{"formula": "AlCl3* + NiCl2* → AlCl4* + NiCl* on Ni2Al3(10-11) (Al termination)", "xc": "harmonic transition-state theory on r2SCAN+rVV10//rev-vdW-DF2", "remark": "the same calculation in rev-vdW-DF2 missed its lab check on barriers", "log10 of the forward rate constant in s⁻¹ (200 °C, per site at unit coverages)": -0.8, "log10 of the forward rate constant in s⁻¹ (300 °C, per site at unit coverages)": 1.5, "log10 of the forward rate constant in s⁻¹ (400 °C, per site at unit coverages)": 3.1, "log10 of the backward rate constant in s⁻¹ (300 °C, per site at unit coverages)": 7.0}
{"formula": "reaction RuO(Cp)* → RuO* + (Cp)* on Ru(10-15)", "xc": "harmonic transition-state theory on optB88-vdW//rev-vdW-DF2", "remark": "the same calculation in rev-vdW-DF2 missed its lab check on barriers; an adsorbate's ring lies on the surface, and has nearly left its metal; the barrier may be too low, as DFT didn't follow the whole path", "log10 of the forward rate constant in s⁻¹ (200 °C)": 10.3, "log10 of the forward rate constant in s⁻¹ (300 °C)": 10.8, "log10 of the forward rate constant in s⁻¹ (400 °C)": 11.1}
{"formula": "reaction MoO2(acac)2* → MoO2(CH3C(O)CC(CH3)O)(acac)* + H* on Mo(110) precovered with 9.1 NH per nm²", "case": "1.75 nm² cell, acac: acetylacetonate", "xc": "harmonic transition-state theory on rev-vdW-DF2", "remark": "this method missed its lab check on clean surfaces' barriers; the layer rearranges into a higher form than its reference, and a lower one may exist; the layer has a lower arrangement that the search missed; may be too fast, as any rise to the separated fragments isn't counted", "log10 of the forward rate constant in s⁻¹ (200 °C)": 6.0, "log10 of the forward rate constant in s⁻¹ (300 °C)": 7.3, "log10 of the forward rate constant in s⁻¹ (400 °C)": 8.2}
{"formula": "Rh(acac)3* -> Rh(acac)2* + acac* on Rh(211), CH3 precoverage 0.6 per nm²", "case": "1.78 nm² cell, acac: acetylacetonate", "xc": "harmonic transition-state theory on r2SCAN+rVV10//rev-vdW-DF2", "remark": "the same calculation in rev-vdW-DF2 missed its lab check on clean surfaces' barriers; the energy of spin polarization is rev-vdW-DF2's; DFT didn't follow the whole path; the slab's lower magnetic state isn't used; may be too fast, as any rise to the separated fragments isn't counted", "log10 of the forward rate constant in s⁻¹ (200 °C)": 4.3, "log10 of the forward rate constant in s⁻¹ (300 °C)": 5.8, "log10 of the forward rate constant in s⁻¹ (400 °C)": 6.8}
{"formula": "surface step HCOOH* + F* → HCOO* + HF* on an Ir(211) slab carrying 12.8 preadsorbed F atoms per nm²", "case": "1.09 nm² of surface per periodic cell", "xc": "harmonic transition-state theory on optB88-vdW//rev-vdW-DF2", "remark": "the same calculation in rev-vdW-DF2 missed its lab check on clean surfaces' barriers; the layer rearranges into a higher form than its reference, and a lower one may exist", "log10 of the forward rate constant in s⁻¹ (200 °C, per site at unit coverages)": 2.5, "log10 of the forward rate constant in s⁻¹ (300 °C, per site at unit coverages)": 4.4, "log10 of the forward rate constant in s⁻¹ (400 °C, per site at unit coverages)": 5.7}
{"formula": "the reaction Ru(acac)2(CO)2* → Ru(acac)(CO)2* + acac* on Al-terminated RuAl(100) precovered with 2.5 CH3 per nm²", "case": "1.61 nm² cell, acac: acetylacetonate", "xc": "harmonic transition-state theory on optB88-vdW//rev-vdW-DF2", "remark": "the same calculation in rev-vdW-DF2 missed its lab check on clean surfaces' barriers; may be too fast, as any rise to the separated fragments isn't counted", "log10 of the forward rate constant in s⁻¹ (200 °C)": 3.6, "log10 of the forward rate constant in s⁻¹ (300 °C)": 5.4, "log10 of the forward rate constant in s⁻¹ (400 °C)": 6.7}
{"formula": "dissociation of adsorbed CH2CH(CH2)NH2 into CH2CH(CH2)NH* and H* on Al-terminated NiAl(100)", "xc": "harmonic transition-state theory on rev-vdW-DF2", "remark": "this method missed its lab check on barriers", "log10 of the forward rate constant in s⁻¹ (200 °C)": 2.1, "log10 of the forward rate constant in s⁻¹ (300 °C)": 4.0, "log10 of the forward rate constant in s⁻¹ (400 °C)": 5.4, "log10 of the backward rate constant in s⁻¹ (300 °C, per site at unit coverages)": -4.8}
{"formula": "dissociation of adsorbed SiH2I2 into adsorbed SiHI2 and H on the Si-terminated C54-TiSi2(111) surface precovered with 3.7 N(CH3)2/nm²", "case": "1.36 nm² of surface per periodic cell", "xc": "harmonic transition-state theory on rev-vdW-DF2", "remark": "this method missed its lab check on clean surfaces' barriers; it may split as it lands", "log10 of the forward rate constant in s⁻¹ (200 °C)": 3.6, "log10 of the forward rate constant in s⁻¹ (300 °C)": 5.3, "log10 of the forward rate constant in s⁻¹ (400 °C)": 6.5}
{"formula": "surface step Mo(C6H6)2* → Mo(C6H6)* + C6H6* on Si-terminated tetragonal MoSi2(112) with a preadsorbed Si coverage of 15.7 nm⁻²", "case": "1.65 nm² of surface per periodic cell", "xc": "harmonic transition-state theory on optB88-vdW//rev-vdW-DF2", "remark": "the same calculation in rev-vdW-DF2 missed its lab check on clean surfaces' barriers; the search may have missed a lower arrangement of the layer; the layer is metastable; the path may rise further; only an estimate, as no saddle converged; may be too fast, as any rise to the separated fragments isn't counted", "log10 of the forward rate constant in s⁻¹ (200 °C)": 8.2, "log10 of the forward rate constant in s⁻¹ (300 °C)": 8.8, "log10 of the forward rate constant in s⁻¹ (400 °C)": 9.2, "log10 of the reaction probability per collision from the gas (300 °C)": 0.0}
{"formula": "the reaction SiH3CH3* → SiH2CH3* + H* on Ni/Si-terminated NiSi(111) precovered with 1.9 Me-amd per nm²", "case": "1.54 nm² cell, Me-amd: N,N'-dimethylacetamidinate", "xc": "harmonic transition-state theory on r2SCAN+rVV10//rev-vdW-DF2", "remark": "the same calculation in rev-vdW-DF2 missed its lab check on clean surfaces' barriers; the search may have missed a lower arrangement of the layer", "log10 of the forward rate constant in s⁻¹ (200 °C)": 6.9, "log10 of the forward rate constant in s⁻¹ (300 °C)": 7.7, "log10 of the forward rate constant in s⁻¹ (400 °C)": 8.3, "log10 of the reaction probability per collision from the gas (300 °C, if the layer doesn't block it)": -4.3}
{"formula": "HfF* + H* → Hf* + HF* on Hf/N-terminated HfN(100)", "xc": "harmonic transition-state theory on optB88-vdW//rev-vdW-DF2", "remark": "the same calculation in rev-vdW-DF2 missed its lab check on barriers; freeing the products takes more than this barrier; a lower minimum lies just before the saddle; only an estimate, as no saddle converged; a reactant or product has no intact minimum", "log10 of the forward rate constant in s⁻¹ (200 °C, per site at unit coverages)": -16.9, "log10 of the forward rate constant in s⁻¹ (300 °C, per site at unit coverages)": -11.8, "log10 of the forward rate constant in s⁻¹ (400 °C, per site at unit coverages)": -8.2}
{"formula": "the reaction MoOI* → MoO* + I* on Si-terminated Mo5Si3(110)", "xc": "harmonic transition-state theory on r2SCAN+rVV10//rev-vdW-DF2", "remark": "the same calculation in rev-vdW-DF2 missed its lab check on barriers", "log10 of the forward rate constant in s⁻¹ (200 °C)": -5.4, "log10 of the forward rate constant in s⁻¹ (300 °C)": -2.2, "log10 of the forward rate constant in s⁻¹ (400 °C)": 0.1, "log10 of the backward rate constant in s⁻¹ (300 °C, per site at unit coverages)": 0.8}